Simulation summary

Cu3Pd4La2(100) slab (space group Cmce) by DFT-r2SCAN => work function φ 3.47 eV
Pt2Mo-type Ni2Mo(001) slab, NM calculation by r²SCAN+rVV10 => work function φ 5.24 eV
NiY2(210) slab (space group Pnma), NM calculation by DFT-r2SCAN => work function φ 3.33 eV
Fe4Ni5 (space group I4/mmm), (107) surface by DFT-r2SCAN => work function φ 4.76 eV